## low-density a-InGaZnO4 model with ρ = 5.53 g·cm⁻³, metal with a share of the trapped electrons at an O vacancy holding one H (charge -1; with two electrons trapped on metals)
HSE06 on r2SCAN geometries results
remark: such values missed their lab check; a learned potential made the glass; some sites may ionize in a larger cell; some sites aren't minima in HSE06; some sites include a lasting rearrangement of the glass; most sites are probably less stable than at charge +1
mean abs(C_Q) of ⁶⁷Zn for 12 sites with Zn as that atom: 33.3 MHz
⁶⁷Zn NMR quadrupolar coupling magnitude abs(C_Q), lowest of 12 Zn sites: 18.3 MHz
max abs(C_Q) of ⁶⁷Zn over 12 sites where the atom is Zn: 51.2 MHz
variability (1 SD) in the magnitude of the ⁶⁷Zn QCC (C_Q) across 12 Zn-occupied sites: 10.3 MHz